Computed values

Co2 Si2 Ti1 V1 [P21/m] was studied in MACE-MPA-0 (machine-learned potential), where its bulk modulus equals 190 GPa.

Al1 N4 Sc2 Y1 [R3m] was studied in DFT (PBE), where its elastic constant C33 equals 415.3 GPa and its elastic constant C44 equals 120.6 GPa.

Within PET-OMAD-S (machine-learned potential), ordered In0.25Al0.75N [Cm] is found to have a volume of 11.6 Å³/atom.

Within DFT (PBEsol), a (100) slab of theta-aluminum oxide (thickness t = 11.6 Å) is found to have an ionization potential of 6.92 eV.

Within DFT (PBE), the (110) surface of Na2Te [Fm-3m] (12.9 Å film) is found to have an electron affinity of 2.68 eV.

Within GFN1-xTB (tight binding), Al4 As2 P1 Sb1 [I-4] is found to have a bulk modulus of 70 GPa.

A substitutional germanium impurity at the bismuth site (Ge_Bi) (site 2 of 3) in a sheet of Bi1 In2 Sb1 (sublattice concentration 1/6) was studied in r2SCAN meta-GGA (remark: doubtful), where its density of states within about 0.4 eV of the Fermi level equals 0.318 states/eV per atom.

The (11-20) surface of NbVC [P3m1] (4.5 Å film) was studied in DFT-LDA, where its work function equals 3.44 eV.